Simulation summary

r2SCAN gives SrCa(CO3)2 in Pmc21 an EFG tensor eigenvalue Vzz for Sr of 1.99 ×10²¹ V/m², a Sr quadrupolar asymmetry parameter ηQ of 0.44, a magnitude of CQ(Sr) of 14.7 MHz, a max. NQR freq. (Sr) of 2.41 MHz, an EFG tensor eigenvalue Vzz for Ca of -1.18 ×10²¹ V/m² and a Ca quadrupolar asymmetry parameter ηQ of 0.22.
r2SCAN gives Sn4Cu2EuSr in Amm2 a ΔEf of -0.5 eV per atom.
r2SCAN predicts that LaY2Mg3Rh2Pt in Amm2 has an interband contribution to ε2 at 3 eV of 12 and an interband contribution to ε2 at 5 eV of 5.7.
r2SCAN + SOC predicts that InI2Br in P1 has a r2SCAN gap with SOC of 1.81 eV.
r2SCAN+rVV10 predicts that RuY2 in I4/mmm has a (ρλ)_max (worst transport axis) of 27.8 ×10⁻¹⁶ Ω m².
r2SCAN gives Mg4P6N12Se in I-43m a second-order elastic constant C11 of 228 GPa, a second-order elastic constant C12 of 114 GPa and a second-order elastic constant C44 of 93.7 GPa.
r2SCAN + SOC gives ordered Cs1.5Rb0.5MgCl4 in P-3m1 a valence-band spin splitting Δv of 0.00 meV, a linear-in-k valence-band spin-splitting parameter of 0.00 eV Å, a spin splitting of the conduction band of 0.00 meV and a coefficient α of the linear-in-k spin splitting in the conduction band of 0.00 eV Å.
r2SCAN gives SnAu6Ag in Amm2 a volume-normalised absorption cross-section of a small spherical particle in water over 400–700 nm of 25 μm²/μm³ and a volume-normalised absorption cross-section of a small spherical particle in water over 700–1350 nm of 2.2 μm²/μm³.
r2SCAN gives ScAg2Zn6 in Immm an average Bader volume of Sc of 11.9 Å3, an average Bader volume of Ag of 18.2 Å3 and an average Bader volume of Zn of 16.2 Å3.
r2SCAN gives Al2Pu in Fd-3m a second-order elastic constant C11 of 162 GPa, a second-order elastic constant C12 of 35.3 GPa and a second-order elastic constant C44 of 48.5 GPa.
r2SCAN predicts that CsN2H5 in Pnma has a V/N of 12 Å³ per atom.
r2SCAN gives Zn5Cu in Amm2 a CIE L* of 87, a color coordinate a* of 0.00, a b* coordinate in CIELAB colour space of -4 and a CIELAB chroma of 4.
r2SCAN predicts that Ru2Zr3Sc2 in C2/m has a shortest Zr–Ru distance of 2.66 angstrom and a shortest Sc–Ru distance of 2.74 angstrom.
r2SCAN predicts that Pu2NaF6 in I4/mmm has a ΔEf of -3.7 eV per atom.
r2SCAN predicts that ZnPd4Sc2Y in R-3m has a shortest Pd–Zn distance of 2.58 angstrom, a shortest Sc–Pd distance of 2.70 angstrom and a shortest Y–Pd distance of 2.96 angstrom.
r2SCAN+rVV10 gives RuMgKCl6 in P312 an electron effective mass mn* (density of states) of 12 m_0, a NC (300 K) of 9.9e+20 cm⁻³, a ΔE to next CB (same spin) of 0.00 eV, a hole effective mass of 33 m_0, a density-of-states mass md* for holes of 16 m_0 and an effective density of states for holes at room temperature of 1.6e+21 cm⁻³.
r2SCAN gives La8Ge5Se in I-4 an incompressibility of 54 GPa.
r2SCAN predicts that Sr5Pd2Sn in I4/mcm has a density of states at the Fermi level of 0.58 per eV per atom.
r2SCAN gives PuAgSrS3 in Cmcm an EFG tensor eigenvalue Vzz for Ag of 3.67 ×10²¹ V/m², an Ag quadrupolar asymmetry parameter ηQ of 0.78, an EFG tensor eigenvalue Vzz for Sr of -2.61 ×10²¹ V/m², a Sr quadrupolar asymmetry parameter ηQ of 0.67, a magnitude of CQ(Sr) of 19.2 MHz and a max. NQR freq. (Sr) of 3.08 MHz.
r2SCAN gives UNiCaS3 in Cmcm a Ni 3d electron count per atom (filled states) of 8.9, an occupied Ni 3d band center relative to the valence band maximum of -1.67 eV, a U 6d electron count per atom (filled states) of 2.6, a U 5f electron count per atom (filled states) of 3.0, an occupied U 5f band center relative to the valence band maximum of -0.95 eV and a S 3p electron count per atom (filled states) of 4.7.
r2SCAN gives Al6YSr in Pmm2 an Y 4d electron count per atom (filled states) of 2.3, an yttrium 4d band centre (filled states only, Fermi level at zero) of -1.79 eV, an Al 3p electron count per atom (filled states) of 2.2 and an aluminum 3p band centre (filled states only, Fermi level at zero) of -3.16 eV.
r2SCAN+rVV10 predicts that BaMo6Te8 in R-3 has an interband contribution to ε2 at 3 eV of 16 and an interband contribution to ε2 at 5 eV of 9.8.
r2SCAN predicts that ThTc4Ge2 in Cmmm has a density of states at the Fermi level of 0.52 per eV per atom.
r2SCAN predicts that SnLi4Se4 in Pnma has a shortest Sn–Se distance of 2.52 angstrom and a shortest Li–Se distance of 2.54 angstrom.